Calculated properties

Formula, Symmetry, System, Functional, Remark, Result
KTcCl3, No. 9, "substitutional Se impurity at the Cl site (site 1 of 6), 1 in 24", PBEsol, -, substitutional energy 1.1 eV
HfZrGa2, I41md, "(110) surface, 8.1 Å film", TM, doubtful: it includes the strain energy of another functional's geometry, specific surface energy 2.1 J m-2
Ca2Pt2In(010), No. 15, 11.3 Å film, MACE-MPA-0 (machine-learned potential), -, specific surface energy 0.8 J m-2
MgPdF4(010), No. 65, 10.0 Å film, r2SCAN, -, work function φ 6.3 eV
PbAl2TiO6, No. 15, -, HSE06, -, "calculated direct gap E_g,dir 4.913 eV"
TaWAu, P4/nmm, "(100) surface, 4.9 Å film", r2SCAN, -, specific surface energy 2.7 J m-2
CsRbSnBr6, F-43m, -, LDA, -, Debye temperature from elastic wave velocities 149.9 K
IrRh2Co4(100), No. 12, 4.2 Å film, HSE06, -, DOS within ~0.2 eV of E_F 0.340 states/eV per atom; spin polarization near the Fermi level -8.71 %; largest on-site spin moment 2.337 μ_B
LiThNSe, No. 166, -, MN15, -, calculated widest band gap in the vicinity of the Fermi level 4.120 eV; calculated HOMO-LUMO energy gap ΔE_HL 4.120 eV
Hf4Zr2C3N3, No. 25, "neutral Hf monovacancy (site 4 of 4), 24-atom cell, from the pure elements", r²SCAN+SOC, doubtful: it includes the strain energy of another functional's geometry, E_form 4.7 eV
Ag2SbTe2Se, Cmc21, "(010) surface, 10.8 Å film", PBEsol, -, DOS within ~0.2 eV of E_F 0.278 states/eV per atom
rock-salt CrN, Fm-3m, "Mg substituting for Cr, 1 in 16", HISS, not the ground state, DOS within ~0.4 eV of E_F 0.159 states/eV per atom; spin polarization near the Fermi level 98.38 %; largest on-site spin moment 2.678 μ_B
Mg3CdF8, No. 65, "neutral Mg monovacancy (site 2 of 2), 24-atom cell, from the pure elements", PBEsol, -, E_form 12.6 eV
CaLaZn(100), No. 107, 9.0 Å film, PBEsol, -, calculated band gap E_g 0.0 eV
Ca3Ir2Ge4, No. 12, -, HSE06, -, DOS within ~0.4 eV of E_F 0.333 states/eV per atom
TiNb2Mo(110), No. 225, 6.8 Å film, HISS, -, calculated band gap E_g 0.0 eV